| Compound | Symmetry | Case | Functional | Remark | Result |
|---|---|---|---|---|---|
| InTlTe₂ | #119 | at the lattice parameters of CsInTe₂ | TPSSh | - | calculated minimum direct energy gap 1.091 eV |
| Ti4Ni4In2SbAs | I-4 | - | PBEsol+U | - | atomic volume 15.8 A^3/atom |
| Ru2GeSi | Fm-3m | - | MACE-MPA-0 (machine-learned potential) | without LO-TO splitting | highest-frequency Γ mode without LO–TO splitting 259 1/cm |
| TiGeO₄ | #119 | - | GGA-PBEsol | - | bulk modulus B_0 193 GPa |
| Mg₅SrP₄ | #164 | - | B3PW91 | - | calculated minimum direct energy gap 3.075 eV |
| InAl3Ga3P4Sb3 | Cm | - | PET-OMat-S+D3(BJ) (machine-learned potential) | - | bulk modulus B_0 63 GPa |
| Cs2PdSe2 | Immm | on the lattice of Cs2PdS2 | RS-DDH+SOC | - | calculated VBM–CBM gap 2.06 eV |
| RuTi₂ | #139 | - | vdW-DF-cx | - | product of resistivity and electron mean free path in the ab plane 6.846 10⁻¹⁶ Ω m²; ρλ product along [001] 17.95 10⁻¹⁶ Ω m² |
| Cu₂ScLuO₂S₂ | #99 | - | MACE-MPA-0 (machine-learned potential) | - | formation enthalpy -2.00 eV/atom |
| B2 GaCo | #221 | - | optB86b-vdW | - | density of states N(E) averaged over approximately E_F ± 0.2 eV 0.725 states/eV per atom; mean Fermi speed 2.617 10⁵ m/s; intraband plasma frequency ω_p (isotropic average) 4.190 eV; ρ × λ (directional average) 13.93 10⁻¹⁶ Ω m² |
| AlWO₄ | #65 | (001) biaxial strain, ε = +1% | DFT-LDA | - | density of states N(E) averaged over approximately E_F ± 0.2 eV 0.223 states/eV per atom; strain energy 3.031 meV atom⁻¹; average in-plane stress (tensile positive) 5.323 GPa |
| ordered In₀.₂Al₀.₆Ga₀.₂P₀.₂As₀.₈ | #8 | - | PBEsol0 | - | calculated VBM–CBM gap 2.53 eV |
| CdB₂ZrS₃O₃ | #1 | - | HSE | - | lowest optical phonon frequency at Γ (imaginary shown as negative) 63.00 1/cm |
| ordered Mg₀.₂₅Zn₀.₇₅Se₀.₇₅Te₀.₂₅ | #38 | +3% biaxial (001) strain at constant perpendicular cell length | r²SCAN | - | strain energy 16.22 meV atom⁻¹; average in-plane stress (tensile positive) 3.244 GPa |
| Li2AuBr | Fm-3m | - | PET-MAD-S 1.6 (machine-learned potential) | - | formation enthalpy -0.77 eV/atom |
| AlGa₂N₃ | #156 | P = 5 GPa | GGA-PBEsol | - | lowest optical phonon frequency at Γ (imaginary shown as negative) 119.2 1/cm; average lattice thermal conductivity at room temperature 147.8 W/m·K; basal-plane (⊥ c) lattice thermal conductivity at room temperature 166.2 W/m·K; lattice contribution to the c-axis thermal conductivity at room temperature 111.0 W/m·K; isotropic average of the lattice thermal conductivity tensor at room temperature in the absence of isotopic disorder 165.7 W/m·K |
| Al₂HgZnSr | #63 | - | SCAN | doubtful: it includes the strain energy of another functional's geometry | formation energy referenced to the I4/mmm phases of SrZn₂Al₂ and SrHg₂Al₂ -12.29 meV atom⁻¹ |
| NbIrPb | F-43m | - | PET-MAD-S 1.6 (machine-learned potential) | - | G_VRH 60.20 GPa; polycrystalline Young's modulus (Hill) 160.8 GPa; single-crystal elastic constant C11 246.5 GPa; single-crystal elastic constant C12 120.8 GPa; single-crystal elastic constant C44 58.49 GPa; ν_VRH 0.335 |
| PtCaSi₂ | #194 | - | SOGGA | - | lowest optical phonon frequency at Γ (imaginary shown as negative) 66.35 1/cm |
| Co2Ir | P-6m2 | on the lattice of Ru2Ir | DFT-LDA | - | net magnetic moment μ 1.27 μB per atom |
| InK₂Cl₅ | #5 | - | HSE | - | lowest optical phonon frequency at Γ (imaginary shown as negative) 48.99 1/cm |
| ordered Hg₀.₅Zn₀.₅S | #122 | - | Stillinger-Weber (force field) | - | bulk modulus B_0 75 GPa |
| SrLiBi | I41md | - | HSE | - | calculated minimum direct energy gap 0.967 eV; hole eff. mass (directional harmonic avg.) 0.580 m0 |
| BaB₂ZrS₃O₃ | #1 | - | MACE-MPA-0 (machine-learned potential) | - | lowest optical phonon frequency at Γ (imaginary shown as negative) 81.28 1/cm |
| RhY | #194 | - | GGA-PBEsol | - | density of states N(E) averaged over approximately E_F ± 0.2 eV 0.419 states/eV per atom; mean Fermi speed 4.614 10⁵ m/s; intraband plasma frequency ω_p (isotropic average) 3.621 eV; intraband plasma frequency ω_p (E ∥ ab) 3.613 eV; c-axis Drude plasma frequency 3.636 eV; ρ × λ (directional average) 19.52 10⁻¹⁶ Ω m² |
| ordered CsYMg₀.₅Zn₀.₅Se₃ | #38 | - | r²SCAN | - | average electronic part of the relative permittivity 4.694; mean long-wavelength refractive index 2.167 |
| ZrSrF₆ | #225 | - | optB88-vdW | - | calculated minimum direct energy gap 6.945 eV |
| CsSrI3 | Cmcm | - | r²SCAN | without LO-TO splitting | highest-frequency Γ mode without LO–TO splitting 130 1/cm |
| Mo₃Ti | #225 | - | r²SCAN+D3(BJ)-ATM | - | density of states N(E) averaged over approximately E_F ± 0.2 eV 0.772 states/eV per atom; mean Fermi speed 5.757 10⁵ m/s; intraband plasma frequency ω_p (isotropic average) 7.483 eV; ρ × λ (directional average) 6.456 10⁻¹⁶ Ω m²; energy per atom referenced to the Immm structure 30.50 meV atom⁻¹ |
| Li2CaSnTe2Se2 | Fmm2 | - | GGA-PBEsol | - | formation enthalpy -0.93 eV/atom |
| Rb2Li4PSb | Pmm2 | - | r²SCAN | - | formation enthalpy -0.66 eV/atom |
| Sn4PbSeTe4 | R3m | - | r²SCAN | - | formation enthalpy -0.34 eV/atom |